{"compound": "sapphire (Al2O3)", "system": "Zn_{Al}, net spin 1 μB at charge 0 and 0 μB at charge -1", "method": "r2SCAN", "remark": "such energies were too low in their lab check", "Eem for electron capture at q = 0 (vertical, if radiative) [eV]": 5.61, "E_abs for hole photoemission to the valence band from q = 0 (vertical) [eV]": 1.54}
{"compound": "zinc blende SiGe", "system": "H_{i}–v_{Ge} center, an ordered alloy, net spin 1 μB at charge 0 and 0 μB at charge -1", "method": "DD-r²SCAN", "remark": "the same atoms are lower as another defect; the spin is unsure; a lower electronic state was found; such values missed their lab check", "Eem for electron capture at q = 0 (vertical, if radiative) [eV]": 0.25, "E_abs for hole photoemission to the valence band from q = 0 (vertical) [eV]": 0.85}
{"compound": "monoclinic ZrO2", "space_group": "P21/c", "system": "Mn_{Zr}, net spin 4 μB at charge +1 and 3 μB at charge 0", "method": "DD-r²SCAN", "remark": "the spin is unsure; such values missed their lab check", "Eem for electron capture at q = +1 (vertical, if radiative) [eV]": 3.71}
{"compound": "monoclinic HfO2", "system": "v_{O}–v_{O} center, on the O site with 4 Hf neighbours at a mean 2.20 Å and the O site with 3 Hf neighbours at a mean 2.08 Å, net spin 1 μB at charge +1 and 0 μB at charge 0", "method": "r2SCAN", "remark": "the host also self-traps holes; such energies were too low in their lab check", "vertical luminescence energy for valence-band hole capture, initial defect charge 0 [eV]": 2.66, "E_abs for hole photoemission to the valence band from q = +1 (vertical) [eV]": 4.11}
{"compound": "diamond cubic Si", "space_group": "Fd-3m", "system": "In on Si's site next to Pt on Si's site, net spin 1 μB at charge 0 and 0 μB at charge -1", "method": "HSE06", "remark": "such energies were too low in their lab check", "Eem for electron capture at q = 0 (vertical, if radiative) [eV]": 0.28, "vertical optical transition energy for electron ionization at q = -1 [eV]": 0.60, "vertical luminescence energy for valence-band hole capture, initial defect charge -1 [eV]": 0.54, "E_abs for hole photoemission to the valence band from q = 0 (vertical) [eV]": 0.86}
{"compound": "alpha-Ge", "system": "O_{i}–N_{Ge} center, net spin 0 μB at charge +1 and 1 μB at charge 0", "method": "r2SCAN", "remark": "depends on the cell's size; such energies were too low in their lab check", "Eem for electron capture at q = +1 (vertical, if radiative) [eV]": 0.28, "E_abs for hole photoemission to the valence band from q = +1 (vertical) [eV]": 0.17}
{"compound": "beta-Si3N4", "system": "v_{N}–Ti_{Si} center, on the N site with 3 Si neighbours at a mean 1.73 Å, net spin 0 μB at charge +1 and 1 μB at charge 0", "method": "HISS", "remark": "such values missed their lab check", "Eem for electron capture at q = +1 (vertical, if radiative) [eV]": 3.62, "vertical optical transition energy for electron ionization at q = 0 [eV]": 5.29, "vertical luminescence energy for valence-band hole capture, initial defect charge 0 [eV]": 1.33, "E_abs for hole photoemission to the valence band from q = +1 (vertical) [eV]": 3.00}
{"compound": "4H-SiC", "space_group": "P63mc", "system": "vanadium (V, which isn't a vacancy) on Si's site next to a vacancy of C, on the hexagonal site of C and the hexagonal site of Si, net spin 1 μB at charge 0 and 0 μB at charge -1", "method": "HISS", "remark": "the spin is unsure; such values missed their lab check", "Eem for electron capture at q = 0 (vertical, if radiative) [eV]": 0.99, "vertical optical transition energy for electron ionization at q = -1 [eV]": 2.16, "vertical luminescence energy for valence-band hole capture, initial defect charge -1 [eV]": 1.53, "E_abs for hole photoemission to the valence band from q = 0 (vertical) [eV]": 2.70}